First-principles data

| Formula | Space group | Method | ΔEf [eV atom⁻¹] |
|---|---|---|---|
| NiGa2Al6 | No. 189 | r²SCAN | -0.2 |